First-principles data

formula, symmetry, system, theory, remark, result
hexagonal CdSe, -, point defect Seᵢ, HSE06, -, trap level Et − Ev (+1/+2) 0.18 eV; trap depth Ec − Et (+1/+2) 1.40 eV; trap level Et − Ev (0/+1) 0.50 eV; trap depth Ec − Et (0/+1) 1.09 eV
rutile-type PdF₂, P4₂/mnm, "(100) surface plane, F termination above Pd", r2SCAN, -, specific surface energy 0.75 J m⁻²
AgZn₃InS₅, P1, "point defect N(S), Wyckoff site 1a, (x, y, z) = (0.86, 0.13, 0.4), atomic chemical potentials minimizing the defect formation energy", r²SCAN with HSE06 band edges, -, E_form (EF at midgap) 3.07 eV
Ca₂SnO₄, Pbam, point defect La(Ca), HSE06, -, trap level Et − Ev (0/+1) 4.50 eV; trap depth Ec − Et (0/+1) 0.04 eV
K4Na2Si6O15, C2/c, "(10-1) surface, ending in K over K, Na, O, O, O and Si, from the bulk band edges", r2SCAN, -, electron affinity (EA) -1.26 eV
ZnSe₀.₀₃₆O₀.₉₆₄, P6₃mc, chemically disordered alloy, HSE06, -, computed band gap 2.27 eV
alpha-B₆O, -, "point defect v(O), defect formation energy minimized over growth conditions", r²SCAN with HSE06 band edges, -, E_form (EF at midgap) 0.74 eV
alpha-SnO, P4/nmm, dilute Y solute on Sn's site, r²SCAN+rVV10, with a chemical potential of 0.0 eV for the replaced atom, solution enthalpy referenced to the pure solute element -3.54 eV
CaGeO3 perovskite, Pnma, Ge vacancy, r²SCAN with HSE06 band edges, -, zero-phonon transition energy for electron capture by the q = -3 defect 1.83 eV; structural relaxation energy after a defect of charge -3 captures an electron 1.23 eV; average phonon energy ⟨ħω⟩ for electron trapping at a defect of charge -3 59 meV; lower bound on the electron–phonon coupling strength (Huang–Rhys S) for electron capture at defect charge -3 20.9; classical electron capture barrier ΔEb (initial charge -3) 0.07 eV
β-Si₃N₄, -, "interstitial Sn diffusion, 2+ charge state", r2SCAN, this method missed its lab check, diffusion barrier along [0 0 1] 0.08 eV
MnCu3, I4/mmm, "(112) surface, ending in MnCu3 over MnCu3", r2SCAN, -, work function 4.64 eV
CaIr₂P₂, P3₂21, "(0001) surface plane, a half-occupied layer of Ir termination above P, from the bulk band edges", r2SCAN, -, electron affinity (EA) 3.88 eV
Cu₂ZnSnSeS₃, P1, "(111̄) surface plane, SnS₂ termination above Cu, from the bulk band edges", r2SCAN, -, electron affinity (EA) 4.89 eV
2H-BaNiO3, P63/mmc, "O vacancy, in the growth that favours it most", r²SCAN with HSE06 band edges, -, E_form (EF at midgap) 0.41 eV
Ca₃Zn, Cmcm, "(001) surface plane, Ca termination above CaZn", r2SCAN, -, mean in-plane tensile surface stress 0.5 N/m
Ca₂MgSb₂, Cmc2₁, "(100) surface plane, Ca₂MgSb₂ termination above Ca₂MgSb₂", r²SCAN+rVV10, -, specific surface energy 0.99 J m⁻²